Q: What does DFT (r2SCAN) give for Sc2CuS (scandium copper sulfide) [R-3m]?
A: The volume is 18.3 Å³ per atom.

Task: estimate the DFT (r2SCAN) result for Ca2PtSi2 (calcium platinum silicide) [Immm].
Answer: shear modulus 52 GPa and Young's modulus 129 GPa

Task: estimate the r2SCAN+DMFT at 600 K result for Li2Mn4N3 (lithium manganese nitride) [P21/c].
Answer: share of one kind of magnetic ion in the states at the poorer edge of the gap by DMFT 0.00 % and mean lasting moment of the Mn atoms by DMFT 3.59 μB

Task: estimate the G₀W₀@HSE06 with spin-orbit coupling result for Pd5InAs (palladium indium arsenide) [P4/mmm].
Answer: margin of the class by G0W0 0.04 eV

Q: What does DFT (r2SCAN) give for LaSnBi [Cmcm]?
A: The formation energy is -0.84 eV per atom.

Q: What does DFT (r2SCAN) give for ZrTiC (zirconium titanium carbide) [C2/m]?
A: The formation energy is -0.70 eV per atom.

Task: estimate the DFT (r2SCAN) result for KAlSi3O8 [P-1].
Answer: magnetic moment 0.00 μB per atom

Task: estimate the r2SCAN+U result for Mn(SeO3)2 [P21/c].
Answer: volume 14.0 Å³ per atom

Q: What does DFT (r2SCAN) give for α-NaFeO2-type KBiS2?
A: The shear modulus is 26 GPa and the Young's modulus is 64 GPa.

Q: What does r2SCAN, contact part give for Fe5Si2B [I4/mcm] (element: Fe)?
A: The contact hyperfine field at Fe is 16.1 T.

Q: What does DFT (r2SCAN) give for Ag3Ni4ScO12 (silver nickel scandium oxide) [Im-3]?
A: The largest atomic moment is 0.92 μB, the magnetisation is 0.24 T, the size of the spin polarisation at Fermi level is 100 % and the lead of parallel spins over the best other order is 19 meV per magnetic atom.

Task: estimate the DFT (r2SCAN) result for Hf2NbIn [P4/mmm].
Answer: shear modulus 49 GPa and Young's modulus 129 GPa